Computed values

Ag(SO4)(H2O)3⁻ (aq), distorted tetrahedral, singlet, ligand bound by 1 sulfuryl O; ligand, in any protonation state: sulfate by ωB97M-V/SMD//B3LYP-D4 with no outer waters (remark: a structure keeps a stray imaginary mode) -> Wiberg bond order from Ag to the ligand's sulfuryl O 0.13, minimum silver–water Wiberg bond index 0.08, largest Ag–water Wiberg bond order 0.13